Compound & Space group & Case & Method & Remark & Result \\
\hline
cubic Bi$_{5}$Se$_{8}$(001) surface & F$\bar{4}$3m, No. 216 & slab thickness = 17.9 Å & HSE06 & - & density of states within about 0.2 eV of the Fermi level 0.319 states/eV per atom \\
orthorhombic Mg$_{3}$Ag$_{3}$Zn$_{2}$ & Immm, No. 71 & - & vdW-DF-C09 & - & density of states within about 0.2 eV of the Fermi level 0.221 states/eV per atom \\
trigonal SrLaCu$_{2}$Sb$_{2}$(11$\bar{2}$0) surface & P$\bar{3}$m1, No. 164 & slab thickness = 6.6 Å & PBEsol & - & density of states within about 0.2 eV of the Fermi level 0.498 states/eV per atom \\
tetragonal Ca$_{4}$ZrPd$_{5}$(101) surface & P4/mmm, No. 123 & slab thickness = 10.1 Å & rev-vdW-DF2 & - & density of states within about 0.2 eV of the Fermi level 0.665 states/eV per atom \\
orthorhombic ScPdGa(001) surface & Pnma, No. 62 & slab thickness = 7.5 Å & LDA & - & density of states within about 0.2 eV of the Fermi level 0.827 states/eV per atom \\
Co6GaAl5 & Cmmm & (010) surface, 6.0 Å film & PBEsol & - & density of states within about 0.2 eV of the Fermi level 0.948 states/eV per atom \\
LaRuFeP2 & I-4m2 & (100) surface, 7.8 Å film & HISS & - & density of states within about 0.2 eV of the Fermi level 0.373 states/eV per atom \\
rhombohedral Ir$_{2}$CuAl$_{4}$(0001) surface & R$\bar{3}$m, No. 166 & slab thickness = 13.3 Å & HSE06 & doubtful: the k-mesh, or the interpolation on it, may be too coarse & density of states within about 0.2 eV of the Fermi level 0.176 states/eV per atom \\
cubic In(001) surface & P4$_{1}$32, No. 213 & slab thickness = 4.0 Å & HSE06 & - & density of states within about 0.2 eV of the Fermi level 0.283 states/eV per atom \\
tetragonal LaRuFeSi$_{2}$ & I$\bar{4}$m2, No. 119 & - & PBEsol+SOC & - & density of states within about 0.2 eV of the Fermi level 0.591 states/eV per atom \\
tetragonal Ru$_{5}$Ir$_{4}$ & I4/mmm, No. 139 & - & r2SCAN & - & density of states within about 0.2 eV of the Fermi level 0.883 states/eV per atom \\
hexagonal TaWCo$_{4}$(10$\bar{1}$0) surface & P6$_{3}$mc, No. 186 & slab thickness = 8.1 Å & r2SCAN & - & density of states within about 0.2 eV of the Fermi level 1.339 states/eV per atom \\
tetragonal NbW$_{2}$Ge$_{2}$Si$_{4}$ & I4mm, No. 107 & - & HISS & - & density of states within about 0.2 eV of the Fermi level 0.167 states/eV per atom \\
Sr6PtBi2 & P-62m & (10-10) surface, 22.9 Å film & r²SCAN+SOC & - & density of states within about 0.2 eV of the Fermi level 0.604 states/eV per atom \\
TaNbMoP3 & Amm2 & (010) surface, 9.8 Å film & HSE06 & doubtful: the cells may differ in a second way, such as a distortion that only some of them made, so their differences needn't come from the stated change & density of states within about 0.2 eV of the Fermi level 0.395 states/eV per atom \\
trigonal Hf$_{2}$Ni$_{4}$ZnAl & P$\bar{3}$m1, No. 164 & - & r²SCAN+rVV10 & - & density of states within about 0.2 eV of the Fermi level 0.624 states/eV per atom \\
Sc4PdCu2Ga & R-3m & (10-10) surface, 5.3 Å film & HSE06 & - & density of states within about 0.2 eV of the Fermi level 0.660 states/eV per atom \\
ZrV2Ru3 & P4/mmm & - & mBEEF & - & density of states within about 0.2 eV of the Fermi level 0.834 states/eV per atom \\
orthorhombic Zr$_{2}$ZnAl(010) surface & Amm2, No. 38 & slab thickness = 10.1 Å & BEEF-vdW & - & density of states within about 0.2 eV of the Fermi level 1.161 states/eV per atom \\
hexagonal ScPdP & P$\bar{6}$2m, No. 189 & - & HSE06 & - & density of states within about 0.2 eV of the Fermi level 0.111 states/eV per atom \\
tetragonal SrRh$_{2}$Sn$_{2}$(101) surface & I4/mmm, No. 139 & slab thickness = 4.1 Å & LDA & doubtful & density of states within about 0.2 eV of the Fermi level 0.872 states/eV per atom \\
ScRhAu2 & I4/mmm & (100) surface, 7.8 Å film & r2SCAN & - & density of states within about 0.2 eV of the Fermi level 0.508 states/eV per atom \\
rhombohedral BaSrZnAl & R3m, No. 160 & - & HSE06 & - & density of states within about 0.2 eV of the Fermi level 0.914 states/eV per atom; mean Fermi velocity 2.918 10⁵ m/s \\
tetragonal CaMgYZn(110) surface & P4mm, No. 99 & slab thickness = 7.6 Å & PBEsol & - & density of states within about 0.2 eV of the Fermi level 1.007 states/eV per atom \\